According to rev-vdW-DF2, atomic nitrogen bound to Ir(111) in the presence of 1.9 preadsorbed Cp ligands per nm² (simulation cell of 1.61 nm² in the surface plane) (remark: the layer has a lower arrangement that the search missed) has a net Bader charge on the adsorbate of -0.78 e, a work function change on adsorption of 0.02 eV and a highest harmonic wavenumber of the adsorbate of 536 cm-1.

At the rev-vdW-DF2 level, Rh(CH2CHCH2)2 adsorbed on Rh(100) shows a net Bader charge on the adsorbate of -0.26 e, a work function change on adsorption (one adsorbate per 1.16 nm²) of -1.04 eV and a highest harmonic wavenumber of the adsorbate of 3088 cm-1.